## Ag2Ga5 (C2/m)
r2SCAN meta-GGA results
unscreened plasma frequency: 7.62 eV
root-mean-square Fermi velocity: 10.8 ×10⁵ m/s
interconnect figure of merit ρλ: 9.66 ×10⁻¹⁶ Ω m²
minimum plasma energy ħω_p: 7.31 eV
maximum plasma frequency: 7.99 eV
product of bulk resistivity and mean free path (ρ_0λ) along the optimal axis: 9.00 ×10⁻¹⁶ Ω m²

## La3B2N3 (P2/m)
r2SCAN meta-GGA results
unscreened plasma frequency: 3.47 eV
root-mean-square Fermi velocity: 5.95 ×10⁵ m/s
interconnect figure of merit ρλ: 26.1 ×10⁻¹⁶ Ω m²
minimum plasma energy ħω_p: 2.53 eV
maximum plasma frequency: 4.24 eV
product of bulk resistivity and mean free path (ρ_0λ) along the optimal axis: 19.1 ×10⁻¹⁶ Ω m²